Computed values

- Rh(CH3C(O)CHC(CH2)O)(C2H4)2(a) → Rh(C2H4)2(a) + CH3C(O)CHC(CH2)O(a) on rhodium (100): r²SCAN+rVV10//rev-vdW-DF2 (remark: the same calculation in rev-vdW-DF2 missed its lab check; the barrier may be too low, as DFT didn't follow the whole path; the saddle is mainly another motion than the bond's breaking) activation energy (Ea) relative to the adsorbed reactant state 0.51 eV